Compound	System	Theory	Remark	Result
the aqueous cleavage of the W-O bond of WO2(OH)-OWO2OH (a cluster model of WO3) by F⁻	3 further explicit waters, etchant at 1 mol/L, a path on which the metal first binds the new group	DLPNO-CCSD(T)/CBS//B3LYP-D4 plus ωB97M-V/SMD solvation	this method missed its lab check; the change with temperature is unreliable; the metal has fewer neighbors than in many solids, so may react far more easily than its film; the metal may hold too few waters; ωB97M-V's barriers on metals are below measured ones; forms with a further bridge, which can be much lower, were left out	log10 of the pseudo-first-order Eyring rate constant per bond in s⁻¹ at 80 °C and 1 mol/L etchant 8.4
the aqueous oxidation of the Si-Si bond of SiH2F-SiH3 (a cluster model of silicon) by HO2⁻	3 further explicit waters, etchant at 1 mol/L, multistep oxidation	DLPNO-CCSD(T)/CBS//B3LYP-D4 plus ωB97M-V/SMD solvation	this method missed its lab check; the change with temperature is unreliable	log10 of the pseudo-first-order Eyring rate constant per bond in s⁻¹ at 80 °C and 1 mol/L etchant 6.8
aqueous cleavage of the Si-N bond of Si(NH2)2-NH in the ring Si(NH2)2NH(SiH2NH)2 (a cluster model of silicon nitride) by F⁻	3 further explicit waters, etchant at 1 mol/L, associative path	r2SCAN-D4/SMD//B3LYP-D4	this method missed its lab check; the change with temperature is unreliable; ωB97M-V's Si-N barriers are far below those from measured etch rates	log10 of the pseudo-first-order Eyring rate constant per bond in s⁻¹ at 80 °C and 1 mol/L etchant 0.7
aqueous cleavage of the Si-O bond of Si(OH)3-OCH3 (a cluster model of deposited SiO2) by HF with H3O⁺	3 further explicit waters, etchant at 1 mol/L, its parts already together, associative path	PBE0-D3(BJ)/SMD//B3LYP-D4	this method missed its lab check; the change with temperature is unreliable	log10 of the reaction rate per bond in 1/s from the Eyring equation at 80 °C with the preassociated etchant complex at 1 M 2.5
the aqueous cleavage of the Si-O bond of Si(OCH3)2(CH=CH2)-OCH3 by acid hydrolysis with H3O⁺	3 further explicit waters, etchant at 1 mol/L, associative path	ωB97M-V/C-PCM//B3LYP-D4	this method missed its lab check; the change with temperature is unreliable; probably too high, as the hydronium must stay beside the bond	log10 of the pseudo-first-order Eyring rate constant per bond in s⁻¹ at 80 °C and 1 mol/L etchant -0.2; log10 of the pseudo-first-order Eyring rate constant per bond in s⁻¹ at 160 °C and 1 mol/L etchant 0.5
the aqueous cleavage of the Sc-O bond of Sc(OH)F(H2O)-OSc(OH)2(H2O) (a cluster model of Sc2O3) by HF	3 further explicit waters, etchant at 1 mol/L, a path on which the metal first binds the new group	r2SCAN-D4/SMD//B3LYP-D4	this method missed its lab check; the change with temperature is unreliable; the metal has fewer neighbors than in many solids, so may react far more easily than its film; the metal may hold too few waters; ωB97M-V's barriers on metals are below measured ones; forms with a further bridge, which can be much lower, were left out	log10 of the pseudo-first-order Eyring rate constant per bond in s⁻¹ at 80 °C and 1 mol/L etchant 6.8
Si-N bond scission by aqueous HF in Si(OH)F2-NHSiH3 (a model cluster for Si3N4)	3 further explicit waters, etchant at 1 mol/L, associative path	ωB97M-V/C-PCM//B3LYP-D4	this method missed its lab check; the change with temperature is unreliable; ωB97M-V's Si-N barriers are far below those from measured etch rates	log10 of the pseudo-first-order Eyring rate constant per bond in s⁻¹ at 80 °C and 1 mol/L etchant 5.2
NH3-facilitated reaction of water with Si(OH)3-F that breaks the Si–F bond in aqueous solution	3 further explicit waters, etchant at 1 mol/L, associative path	DLPNO-CCSD(T)/CBS//B3LYP-D4 plus ωB97M-V/SMD solvation	this method missed its lab check; the change with temperature is unreliable	log10 of the pseudo-first-order Eyring rate constant per bond in s⁻¹ at 80 °C and 1 mol/L etchant 4.8
Si-N bond breaking in silicon nitride (modeled by the cluster Si(OH)3-NHSiH3) by an aqueous etchant of HF plus H3PO4	3 further explicit waters, etchant at 1 mol/L, its parts already together, associative path	LC-ωPBE-D3(BJ)/SMD//B3LYP-D4	this method missed its lab check; the change with temperature is unreliable; ωB97M-V's Si-N barriers are far below those from measured etch rates	log10 of the reaction rate per bond in 1/s from the Eyring equation at 80 °C with the preassociated etchant complex at 1 M 4.5; log10 of the reaction rate per bond in 1/s from the Eyring equation at 160 °C with the preassociated etchant complex at 1 M 4.0
Si-N bond breaking in silicon nitride (modeled by the cluster Si(NHSiH3)2(OH)-NHSiH3) by an aqueous etchant of HF plus HCl	3 further explicit waters, etchant at 1 mol/L, its parts already together, associative path	r2SCAN-D4/SMD//B3LYP-D4	this method missed its lab check; the change with temperature is unreliable; ωB97M-V's Si-N barriers are far below those from measured etch rates	log10 of the reaction rate per bond in 1/s from the Eyring equation at 80 °C with the preassociated etchant complex at 1 M 6.7
H3O⁺-assisted Si–C bond cleavage by HF in the low-k organosilicate cluster model Si(OH)3-CH3 in aqueous solution	3 further explicit waters, etchant at 1 mol/L, its parts already together, associative path	r2SCAN-D4/SMD//B3LYP-D4	this method missed its lab check; the change with temperature is unreliable	log10 of the reaction rate per bond in 1/s from the Eyring equation at 80 °C with the preassociated etchant complex at 1 M -9.9
wet-chemical scission of the organosilicate low-k model compound Si(CH3)3–OSiH3 at its Si–O bond by HF2⁻ plus NH4⁺ in aqueous medium	3 further explicit waters, etchant at 1 mol/L, its parts already together, direct path with no adduct	ωB97M-V/C-PCM//B3LYP-D4	this method missed its lab check; the change with temperature is unreliable	log10 of the reaction rate per bond in 1/s from the Eyring equation at 80 °C with the preassociated etchant complex at 1 M -1.4